Simulation summary

crystal; space group; functional; enthalpy of mixing ΔH_mix from the Cm end members BeZnTe2 and CdZnTe2 [meV per atom]
BeCdZn2Te4; Cm; hybrid DFT (HSE06); 25.68